TiO2 (anatase), (001) film strained 50% of the way to the lattice of LaNiO3, space group I41/amd, the ideal anatase cell's axes a ≤ b, single domain at 0 K and fixed strain by DFT-LDA (remark: the same calculation in r2SCAN+rVV10 missed its lab check) -> out-of-plane εr between E = −1 and +1 MV/cm 27.3, field-induced polarization perpendicular to the film at 1 MV/cm 2.33 μC cm⁻², electrostatic energy density stored at 1 MV/cm along the film normal 1.16 J/cm³
rutile TiO2/SiO2 (001) superlattice, 2 and 1 cation planes in turn, stress-free, space group P21/c, the ideal rutile cell's axes a ≤ b, single domain at 0 K and fixed strain by r²SCAN+rVV10 with PBEsol's Born charges and ε∞ (remark: this method missed its lab check; undoped rutile TiO2 comes out much too soft) -> secant permittivity along the layer normal between ±1 MV/cm 52.9, field-induced out-of-plane polarization at 1 MV/cm 4.59 μC cm⁻², stored energy density U at 1 MV/cm along the stacking direction 2.30 J/cm³
Be-substituted rocksalt MgO (1 Be_Mg per 16-f.u. cell), (111) film at -1% biaxial strain, space group Cm, pseudocubic axes a ≤ b ≤ c, single domain at 0 K and fixed strain by GGA-PBEsol (remark: not checked against measurements; r2SCAN+rVV10 misses the rise in permittivity seen in real (Be,Mg)O films) -> out-of-plane εr between E = −1 and +1 MV/cm 10.8, field-induced polarization perpendicular to the film at 1 MV/cm, for the stiffer field polarity 0.87 μC cm⁻², energy density ∫E dP on charging to 1 MV/cm in the stiffer of the two out-of-plane directions 0.43 J/cm³
rutile-phase TiO2 containing 2 Sc in place of Ti and 1 vacant O site per 8 formula units, lowest arrangement found, (110) film at 0% biaxial strain, space group Imm2, the ideal rutile cell's axes a ≤ b, single domain at 0 K and fixed strain by GGA-PBEsol (remark: the same calculation in r2SCAN+rVV10 missed its lab check; for one orientation of the dopants; undoped rutile TiO2 comes out much too soft) -> out-of-plane εr between E = −1 and +1 MV/cm 19.2, field-induced polarization perpendicular to the film at 1 MV/cm, for the stiffer field polarity 1.58 μC cm⁻², energy density ∫E dP on charging to 1 MV/cm in the stiffer of the two out-of-plane directions 0.78 J/cm³
rutile-phase TiO2 containing 2 Y in place of Ti and 1 vacant O site per 8 formula units, lowest arrangement found, (110) film at +2% biaxial strain, space group Imm2, the ideal rutile cell's axes a ≤ b, single domain at 0 K and fixed strain by GGA-PBEsol (remark: the same calculation in r2SCAN+rVV10 missed its lab check; for one orientation of the dopants; undoped rutile TiO2 comes out much too soft) -> out-of-plane εr between E = −1 and +1 MV/cm 14.3, field-induced polarization perpendicular to the film at 1 MV/cm, for the stiffer field polarity 1.18 μC cm⁻², energy density ∫E dP on charging to 1 MV/cm in the stiffer of the two out-of-plane directions 0.58 J/cm³
TiO2 in the rutile structure, (110) film clamped to the lattice of SnO2, space group Ima2, the ideal rutile cell's axes a ≤ b, single domain at 0 K and fixed strain by DFT-LDA (remark: the same calculation in r2SCAN+rVV10 missed its lab check; the cell is polar, so this may be a frozen ferroelectric's response; undoped rutile TiO2 comes out much too soft) -> out-of-plane εr between E = −1 and +1 MV/cm 39.0, field-induced polarization perpendicular to the film at 1 MV/cm 3.37 μC cm⁻², electrostatic energy density stored at 1 MV/cm along the film normal 1.67 J/cm³
a (001) superlattice of rutile TiO2 and GeO2, 7 and 1 cation planes in turn, stress-free, space group C2/m, the ideal rutile cell's axes a ≤ b, single domain at 0 K and fixed strain by r²SCAN+rVV10 with PBEsol's Born charges and ε∞ (remark: this method missed its lab check; undoped rutile TiO2 comes out much too soft) -> secant permittivity along the layer normal between ±1 MV/cm 148, field-induced out-of-plane polarization at 1 MV/cm 13.06 μC cm⁻², stored energy density U at 1 MV/cm along the stacking direction 6.20 J/cm³
(Ga, Ta) co-doped anatase TiO2 (4 Ga_Ti + 4 Ta_Ti in 8 f.u.), lowest arrangement found, stress-free, space group P2/c, the ideal anatase cell's axes a ≤ b, single domain at 0 K and fixed strain by DFT-LDA (remark: the same calculation in r2SCAN+rVV10 missed its lab check) -> b-axis relative permittivity between −1 and +1 MV/cm 14.5, field-induced polarization along b at 1 MV/cm 1.20 μC cm⁻², dielectric energy density at an applied field of 1 MV/cm in the b direction 0.60 J/cm³
(Al + Ta)-doped rutile TiO2 (8-f.u. cell, Ti sites substituted with 1 Al and 1 Ta), lowest arrangement found, (110) film at 0% biaxial strain, space group Cm, the ideal rutile cell's axes a ≤ b, single domain at 0 K and fixed strain by GGA-PBEsol (remark: the same calculation in r2SCAN+rVV10 missed its lab check; for one orientation of the dopants; the cell is polar, so this may be a frozen ferroelectric's response; undoped rutile TiO2 comes out much too soft) -> out-of-plane εr between E = −1 and +1 MV/cm 159, field-induced polarization perpendicular to the film at 1 MV/cm, for the stiffer field polarity 13.15 μC cm⁻², energy density ∫E dP on charging to 1 MV/cm in the stiffer of the two out-of-plane directions 6.57 J/cm³
rutile TiO2, (110) film clamped to the lattice of RhO2, space group Cmm2, the ideal rutile cell's axes a ≤ b, single domain at 0 K and fixed strain by GGA-PBEsol (remark: the same calculation in r2SCAN+rVV10 missed its lab check; the cell is polar, so this may be a frozen ferroelectric's response; undoped rutile TiO2 comes out much too soft) -> out-of-plane εr between E = −1 and +1 MV/cm 177, field-induced polarization perpendicular to the film at 1 MV/cm 15.56 μC cm⁻², electrostatic energy density stored at 1 MV/cm along the film normal 7.83 J/cm³
8-formula-unit SrTiO3 perovskite supercell with 4 Ca substituted for Sr, one quasi-random cell, (001) film at -3% biaxial strain, space group P42mc, pseudocubic axes a ≤ b, single domain at 0 K and fixed strain by GGA-PBEsol (remark: the same calculation in r2SCAN+rVV10 missed its lab check; the perovskite cell's tilts and polarity may come from its cation order; for one orientation of the dopants; the cell is polar, so this may be a frozen ferroelectric's response; omits the quantum motion that keeps real SrTiO3 non-polar) -> out-of-plane εr between E = −1 and +1 MV/cm 27.0, field-induced polarization perpendicular to the film at 1 MV/cm, for the stiffer field polarity 2.25 μC cm⁻², energy density ∫E dP on charging to 1 MV/cm in the stiffer of the two out-of-plane directions 1.12 J/cm³
Te-substituted anatase TiO2 (1 Te on Ti sites per 8 formula units), stress-free, space group Cm, the ideal anatase cell's axes a ≤ b, single domain at 0 K and fixed strain by r²SCAN+rVV10 with PBEsol's Born charges and ε∞ (remark: this method missed its lab check; functionals disagree on whether it's polar; the cell is polar, so this may be a frozen ferroelectric's response) -> large-signal εr (E ∥ a, ±1 MV/cm) 64.3, field-induced polarization along a at 1 MV/cm 5.60 μC cm⁻², stored energy density at 1 MV/cm along a 2.77 J/cm³